Simulation summary

Formula; Symmetry; Method; Result
Fe5Sn; P-3m1; PBEsol+SOC; "density of states within about 0.2 eV of the Fermi energy 0.798 states/eV per atom; maximum local spin moment 2.428 μ_B; maximum on-site orbital magnetic moment (absolute value) 0.069 μ_B"
Ba2Pt2Pd2As3; I-4m2; HSE06 hybrid DFT; density of states within about 0.2 eV of the Fermi energy 0.292 states/eV per atom